Simulation summary

HISS predicts that near-interfacial V_O in an amorphous Y2O3/SiO2 bilayer, both layers amorphous (3.0 Å from interface 1 in a-SiO2, coordinated by 2 Si, E_F at the a-Y2O3 VBM, chemical potential referenced to O2 molecules) (remark: one site in one model; a nearby site is lower; a lower state of another sort isn't counted; includes a wider rearrangement of the stack; not converged with the cell's size; not checked against measurements) has a defect formation energy E_f for q = +2 of 0.32 eV.
HISS predicts that one C atom replacing Si in the vicinity of the SiO2/4H-SiC(1-100) interface (1.3 Å into the 4H-SiC from interface 2, at a site bonded to 3 C + 1 O, Fermi level at the VBM of 4H-SiC, against graphite and Si) (remark: one site in one model; includes a wider rearrangement of the stack; its rebonding leaves an atom further out short of a bond; not checked against measurements) has a defect formation energy E_f for q = +2 of 5.78 eV.
rev-vdW-DF2 predicts that BH2 adsorbed on Ru(0001) with an Cl precoverage of 6.9 nm⁻² (lateral cell area: 1.02 nm²) (remark: this method missed its lab check on clean surfaces) has a formation energy referenced to gas-phase BH3 and H2 of -1.61 eV and a ΔE_ads relative to the clean surface (positive = weaker adsorption) of 0.70 eV.
RPBE//rev-vdW-DF2 gives cyclo[C(CH2CH3)CH2CH2CH2CH2] adsorbed on Co/Si-terminated CoSi2(110) (remark: the same calculation in rev-vdW-DF2 missed its lab check) a formation energy referenced to gas-phase CH4 and H2 of 6.96 eV.
r²SCAN gives a neutral Hf monovacancy in cubic hafnium(IV) carbide (HfC) (Fm-3m, No. 225) (chemical potentials bounded by the elemental phases or spontaneous vacancy formation, competing compounds not considered) (remark: not checked against measurements; the vacancy reconstructs) a Hf-rich formation energy of 8.29 eV and a C-rich formation energy of 6.85 eV.
RPBE//rev-vdW-DF2 predicts that Hf(CH3O)(MeCp)2N adsorbed on Hf/N-terminated HfN(100) (remark: the same calculation in rev-vdW-DF2 missed its lab check) has a formation energy relative to Hf(s), CH4(g), H2O(g), NH3(g) and H2(g) of 12.31 eV.
HSE predicts that near-interfacial V_O in an amorphous La2O3/SiO2 bilayer, both layers amorphous (d = 0.1 Å from interface 2 into a-SiO2, first shell 2 La / 1 Si, E_F = E_V (a-La2O3), μ ref. O2 molecule) (remark: one site in one model; not converged with the cell's size; not checked against measurements) has a defect formation energy E_f for q = +1 of 2.56 eV and a defect formation energy E_f for q = 0 of 5.18 eV.
optB88-vdW//rev-vdW-DF2 gives carbon adatom on nitrogen-precovered iridium (111) (5.8 × 10¹⁴ N atoms/cm²) (lateral cell area: 1.03 nm²) (remark: the same calculation in rev-vdW-DF2 missed its lab check on clean surfaces) a formation energy referenced to gas-phase CH4 and H2 of 2.54 eV and a ΔE_ads relative to the clean surface (positive = weaker adsorption) of 1.08 eV.
rev-vdW-DF2 gives CH2CC adsorbed on Al-terminated NiAl(100) (remark: this method missed its lab check) a formation energy referenced to gas-phase CH4 and H2 of 3.12 eV.
optB88-vdW//rev-vdW-DF2 gives the BHCl/Rh(100) adsorption system (remark: the same calculation in rev-vdW-DF2 missed its lab check; some starts fell apart, so it may be short-lived) a formation energy E_f with respect to gaseous BH3, HCl and H2 of -2.67 eV.
rev-vdW-DF2 gives Ru/Si-terminated CsCl-type RuSi(110) precovered with 10.3 O per nm², with OH adsorbed (lateral cell area: 0.97 nm²) (remark: this method missed its lab check on clean surfaces; the surface itself rearranges; the layer rearranges into a lower form than its reference; may include a further rebuilding of the surface) a formation energy referenced to gas-phase H2O and H2 of -0.85 eV and a ΔE_ads relative to the clean surface (positive = weaker adsorption) of -0.44 eV.
HSE gives Cl on O's site in amorphous Ga-Zn oxide (Ga:Zn = 2:1) (mean over sites, Fermi level at the conduction band minimum, against ½Cl2 and ½O2) (remark: a learned potential made the glass; not checked against measurements) an E^f (q = +1) of 2.58 eV.
HSE gives interstitial O near the interface of Al2O3 on GaN(0001) (2.2 Å into the GaN from interface 1, the Ga face, (0001), of GaN against Al2O3, bonded to 4 Ga at charge +2, bonded to 3 Ga at charge -2, Fermi level at the VBM of GaN, against O2 molecules) (remark: one site in one model; includes a wider rearrangement of the stack; the defect moves or rebonds away from this site; not checked against measurements) a defect formation energy E_f for q = +2 of -1.53 eV.
r²SCAN gives the arsenic vacancy near the interface between Al2O3 and In-terminated InAs(001) (2.0 Å into the InAs from interface 1, the upper cation-terminated (001) face of InAs against Al2O3, at a site bonded to 4 In, Fermi level at the VBM of InAs, against grey As) (remark: one site in one model; includes a wider rearrangement of the stack; not checked against measurements) a defect formation energy E_f for q = -2 of 4.18 eV.
HISS predicts that oxygen interstitial defect in a-Ga-Zn-O, Ga/Zn = 1/2 (relative to (1/2)O2 with E_F at the CB minimum, site whose relaxed q = 0 state is a peroxy group, bonds in Å: first O to Ga 1.89 and Zn 1.98, second O to Zn 1.96 and 1.98) (remark: a learned potential made the glass; not checked against measurements, and a related check on crystals missed; one site in one model; includes a lasting rearrangement of the glass) has an E^f (q = -2) of -3.22 eV.
r2SCAN+rVV10//rev-vdW-DF2 gives Pt(CH3)(cod) adsorbed on Pt(111) (cod: 1,5-cyclooctadiene) (remark: the same calculation in rev-vdW-DF2 missed its lab check) a formation energy relative to Pt(s), CH4(g) and H2(g) of 7.62 eV.
RPBE//rev-vdW-DF2 gives Al(acac) adsorbed on Al/Ru-terminated RuAl(110) (acac: acetylacetonate) (remark: the same calculation in rev-vdW-DF2 missed its lab check) a formation energy referenced to solid Al and gas-phase CH4, H2O and H2 of 3.72 eV.
HISS predicts that a Si vacancy near the interface in a HfO2/SiO2/Si(110) stack (6.5 Å into the Si from interface 1 (upper Si(110) face against SiO2), 4 Si-bonded site, E_F at VBM(Si), Si reservoir) (remark: one site in one model; not checked against measurements) has a defect formation energy E_f for q = -2 of 6.42 eV.
r²SCAN predicts that the C interstitial near the Al2O3/4H-SiC(0001) interface (4.4 Å into the 4H-SiC from interface 1, the Si face, (0001), of 4H-SiC against Al2O3, bonded to 1 C + 2 Si at charge +2, bonded to 1 C + 3 Si at charge -2, Fermi level at the VBM of 4H-SiC, against graphite) (remark: one site in one model; not checked against measurements) has a defect formation energy E_f for q = +2 of 4.56 eV, a defect formation energy E_f for q = +1 of 5.16 eV, a defect formation energy E_f for q = 0 of 6.37 eV, a defect formation energy E_f for q = -1 of 8.35 eV and a defect formation energy E_f for q = -2 of 10.74 eV.
optB88-vdW//rev-vdW-DF2 gives the H adatom on Al/Co-terminated CoAl(110) at an initial Cl coverage of 7.7 nm⁻² (lateral cell area: 0.91 nm²) (remark: the same calculation in rev-vdW-DF2 missed its lab check on clean surfaces) a formation energy referenced to gas-phase H2 of -0.45 eV and a ΔE_ads relative to the clean surface (positive = weaker adsorption) of 0.22 eV.
r2SCAN+rVV10//rev-vdW-DF2 predicts that Al(iPr-amd) adsorbed on Al/Cu-terminated η2-CuAl(001) (axes b < c < a) (iPr-amd: N,N'-diisopropylacetamidinate) (remark: the same calculation in rev-vdW-DF2 missed its lab check) has a formation energy referenced to solid Al and gas-phase CH4, NH3 and H2 of 6.06 eV.
r2SCAN+rVV10//rev-vdW-DF2 gives EtCp adsorbed on Ni/Si-terminated NiSi(111) precovered with 1.3 (EtCp) per nm² (lateral cell area: 1.54 nm²) (remark: the same calculation in rev-vdW-DF2 missed its lab check on clean surfaces) a formation energy referenced to gas-phase CH4 and H2 of 6.05 eV.
HSE gives an In vacancy near the interface of Al2O3 on cation-terminated In0.5Ga0.5As(001) (3.3 Å into the In0.5Ga0.5As from interface 2, the lower cation-terminated (001) face of In0.5Ga0.5As against Al2O3, at a site bonded to 4 As, Fermi level at the VBM of In0.5Ga0.5As, against tetragonal In) (remark: one site in one model; the defect moves or rebonds away from this site; a hybrid's energy for a metal is a doubtful reference; not checked against measurements) a defect formation energy E_f for q = +2 of 2.44 eV and a defect formation energy E_f for q = +1 of 2.03 eV.
DD-PBE0 gives one F atom replacing one O atom in amorphous In-Zn oxide (In:Zn atomic ratio 5:1) (O site originally coordinated by three In at 2.04, 2.06 and 2.08 Å, Fermi level at the CBM, relative to ½F2 and ½O2) (remark: a learned potential made the glass; not checked against measurements; one site in one model; it settled at another place or with other bonds) an E^f (q = +1) of -1.69 eV.
HISS gives interstitial Cl in amorphous In-Zn oxide (In:Zn = 1:2) (at a site where it rests at charge -1 as a chloride ion, with Cl bonded to Zn at 2.33 Å, Zn at 2.51 Å, Zn at 2.66 Å, Fermi level at the conduction band minimum, against ½Cl2) (remark: a learned potential made the glass; not checked against measurements; one site in one model; includes a lasting rearrangement of the glass) an E^f (q = -1) of -1.71 eV.
HSE predicts that interstitial O near the a-HfO2/a-InGa3Zn2O8 interface (0.3 Å into the amorphous InGa3Zn2O8 from interface 1, bonded to 1 O + 2 Zn at charge +1, bonded to 2 Hf + 2 Zn at charge -2, Fermi level at the VBM of amorphous InGa3Zn2O8, against O2 molecules) (remark: one site in one model; includes a wider rearrangement of the stack; not checked against measurements) has a defect formation energy E_f for q = -1 of 3.09 eV and a defect formation energy E_f for q = -2 of 4.62 eV.
optB88-vdW//rev-vdW-DF2 predicts that SiHI2(ads) on NiSi2(111) (Si-term., 1.7 PF3/nm² preadsorbed) (lateral cell area: 1.15 nm²) (remark: the same calculation in rev-vdW-DF2 missed its lab check on clean surfaces; an adsorbed state may be short-lived) has a formation energy E_f with respect to gaseous HI, SiH4 and H2 of -2.81 eV and a ΔE_ads relative to the clean surface (positive = weaker adsorption) of -0.23 eV.
HISS predicts that N_O defect near the interface between amorphous HfO2 and the amorphous SiO2 beneath it (0.7 Å into the amorphous HfO2 from interface 1, at a site bonded to 1 Hf + 1 Si, Fermi level at the VBM of amorphous HfO2, against N2 molecules and O2 molecules) (remark: one site in one model; not converged with the cell's size; not checked against measurements) has a defect formation energy E_f for q = +3 of 2.24 eV and a defect formation energy E_f for q = +2 of 2.05 eV.
HSE06+D3(BJ) predicts that an O vacancy near the a-Al2O3/monolayer-WSe2 interface (4.9 Å from interface 2 on the amorphous Al2O3 side, site bound to 3 Al, Fermi energy at the valence band edge of the WSe2 monolayer, chemical potential from molecular O2) (remark: one site in one model; not converged with the cell's size; a lower structure may be missing; not checked against measurements) has a defect formation energy E_f for q = +2 of 3.34 eV.
HISS gives a Si vacancy near the interface of nitrided SiO2 on Si0.75Ge0.25(110) strained to Si (Si0.75Ge0.25 side, 2.7 Å from interface 1, Ge_2Si_2 site, E_F at Si0.75Ge0.25 VBM, Si chemical potential from Si) (remark: one site in one model; a nearby site is lower; a lower state of another sort isn't counted; the defect moves or rebonds away from this site; includes a wider rearrangement of the stack; its rebonding leaves an atom further out short of a bond; not checked against measurements) a defect formation energy E_f for q = 0 of 3.29 eV.
optB88-vdW//rev-vdW-DF2 predicts that CH2CHCH2 adsorbed on the Al/Cu-terminated (101) surface of θ-CuAl2 (remark: the same calculation in rev-vdW-DF2 missed its lab check; the surface itself rearranges) has a formation energy referenced to gas-phase CH4 and H2 of 2.60 eV.
HSE06 (relaxed in HSE06) predicts that fluorine substituting for oxygen in amorphous InGaZnO4 generated with a cooling rate of 270 K/ps (mean across sites, E_F at CBM, reservoirs ½F2 and ½O2) (remark: a learned potential made the glass; not checked against measurements) has an E^f (q = +1) of -0.78 eV.